DFT results

ωB97X-D3(BJ) run on gaseous RuO2I⁻, singlet, anion of: iododioxoruthenium finished: Hirshfeld partial charge on ruthenium = 0.30 e, Hirshfeld atomic charge of each O = -0.44 e, Hirshfeld partial charge on iodine = -0.42 e